Calculated properties

Formula  Space group  Theory  Result
La₂Au₃Ga  Imm2  r2SCAN  average atomic basin volume of lanthanum from Bader analysis 22.9 Å³; average atomic basin volume of gold from Bader analysis 27.8 Å³; average atomic basin volume of gallium from Bader analysis 20.1 Å³
MnCu₁₅Au₄  P4/mmm  r2SCAN  average atomic basin volume of manganese from Bader analysis 11.2 Å³; average atomic basin volume of copper from Bader analysis 11.6 Å³; average atomic basin volume of gold from Bader analysis 18.1 Å³
ZnTiNb₂O₈  P2  r2SCAN  average atomic basin volume of zinc from Bader analysis 8.9 Å³; average atomic basin volume of titanium from Bader analysis 6.9 Å³; average atomic basin volume of niobium from Bader analysis 9.1 Å³; average atomic basin volume of oxygen from Bader analysis 12.3 Å³
MoNiSi  Pnma  r2SCAN  average atomic basin volume of molybdenum from Bader analysis 14.1 Å³; average atomic basin volume of nickel from Bader analysis 11.6 Å³; average atomic basin volume of silicon from Bader analysis 11.9 Å³
Pd₄Sb  I4/m  r2SCAN  average atomic basin volume of palladium from Bader analysis 15.7 Å³; average atomic basin volume of antimony from Bader analysis 17.0 Å³
MgRu₂B₂  P4/mbm  r2SCAN  average atomic basin volume of magnesium from Bader analysis 4.6 Å³; average atomic basin volume of ruthenium from Bader analysis 15.9 Å³; average atomic basin volume of boron from Bader analysis 8.3 Å³
C₂₈H₃₆S₂  P1̄  r2SCAN+rVV10  average atomic basin volume of carbon from Bader analysis 9.4 Å³; average atomic basin volume of hydrogen from Bader analysis 6.9 Å³; average atomic basin volume of sulfur from Bader analysis 24.0 Å³
Zr₄NiIr  I422  r2SCAN  average atomic basin volume of zirconium from Bader analysis 17.9 Å³; average atomic basin volume of nickel from Bader analysis 18.2 Å³; average atomic basin volume of iridium from Bader analysis 25.4 Å³
Ca₂MgZn₂  Immm  r2SCAN  average atomic basin volume of calcium from Bader analysis 16.4 Å³; average atomic basin volume of magnesium from Bader analysis 16.5 Å³; average atomic basin volume of zinc from Bader analysis 37.7 Å³
MnCoIrGa  F4̄3m  r2SCAN  average atomic basin volume of manganese from Bader analysis 9.9 Å³; average atomic basin volume of cobalt from Bader analysis 11.8 Å³; average atomic basin volume of iridium from Bader analysis 19.7 Å³; average atomic basin volume of gallium from Bader analysis 11.1 Å³
VFe5Si4  P4/mmm  r2SCAN  average atomic basin volume of vanadium from Bader analysis 9.5 Å³; average atomic basin volume of iron from Bader analysis 11.2 Å³; average atomic basin volume of silicon from Bader analysis 9.8 Å³
Sc₅ZrCu₄  P4/mmm  r2SCAN  average atomic basin volume of scandium from Bader analysis 12.2 Å³; average atomic basin volume of zirconium from Bader analysis 31.1 Å³; average atomic basin volume of copper from Bader analysis 22.7 Å³
LaZnGe  P-6m2  r2SCAN  average atomic basin volume of lanthanum from Bader analysis 23.8 Å³; average atomic basin volume of zinc from Bader analysis 19.6 Å³; average atomic basin volume of germanium from Bader analysis 26.2 Å³
AgPdP2O7  C2  r2SCAN  average atomic basin volume of silver from Bader analysis 16.6 Å³; average atomic basin volume of palladium from Bader analysis 14.2 Å³; average atomic basin volume of phosphorus from Bader analysis 2.9 Å³; average atomic basin volume of oxygen from Bader analysis 13.7 Å³
C₈H₁₄CuO₁₂  P2₁  r2SCAN+rVV10  average atomic basin volume of copper from Bader analysis 9.5 Å³; average atomic basin volume of hydrogen from Bader analysis 3.4 Å³; average atomic basin volume of carbon from Bader analysis 6.0 Å³; average atomic basin volume of oxygen from Bader analysis 16.2 Å³
Pd₂PbBi  Cm  r2SCAN  average atomic basin volume of palladium from Bader analysis 19.0 Å³; average atomic basin volume of lead from Bader analysis 22.6 Å³; average atomic basin volume of bismuth from Bader analysis 24.0 Å³
MgCu₄Zn₂  I4/mmm  r2SCAN  average atomic basin volume of magnesium from Bader analysis 6.1 Å³; average atomic basin volume of copper from Bader analysis 15.6 Å³; average atomic basin volume of zinc from Bader analysis 13.0 Å³
Sc₂NiZn₁₆  R3m  r2SCAN  average atomic basin volume of scandium from Bader analysis 12.8 Å³; average atomic basin volume of nickel from Bader analysis 14.5 Å³; average atomic basin volume of zinc from Bader analysis 14.9 Å³
BaMgVF₇  P2₁/c  r2SCAN+U  average atomic basin volume of barium from Bader analysis 23.4 Å³; average atomic basin volume of magnesium from Bader analysis 4.5 Å³; average atomic basin volume of vanadium from Bader analysis 7.8 Å³; average atomic basin volume of fluorine from Bader analysis 13.6 Å³
Rb₂CdBr₄  P2₁/m  r2SCAN+rVV10  average atomic basin volume of rubidium from Bader analysis 29.3 Å³; average atomic basin volume of cadmium from Bader analysis 20.6 Å³; average atomic basin volume of bromine from Bader analysis 43.6 Å³
Sr₃NiC₄  C2/m  r2SCAN  average atomic basin volume of strontium from Bader analysis 19.1 Å³; average atomic basin volume of nickel from Bader analysis 19.4 Å³; average atomic basin volume of carbon from Bader analysis 16.9 Å³
Cu₂FeInS₄  I4̄2m  r2SCAN  average atomic basin volume of copper from Bader analysis 13.7 Å³; average atomic basin volume of iron from Bader analysis 12.4 Å³; average atomic basin volume of indium from Bader analysis 18.3 Å³; average atomic basin volume of sulfur from Bader analysis 24.8 Å³
La₃In₅O₁₂  Ia3̄d  r2SCAN  average atomic basin volume of lanthanum from Bader analysis 18.1 Å³; average atomic basin volume of indium from Bader analysis 13.8 Å³; average atomic basin volume of oxygen from Bader analysis 14.6 Å³
Ba₂Rh₅Sb₄  Fmmm  r2SCAN  average atomic basin volume of barium from Bader analysis 26.6 Å³; average atomic basin volume of rhodium from Bader analysis 21.8 Å³; average atomic basin volume of antimony from Bader analysis 23.4 Å³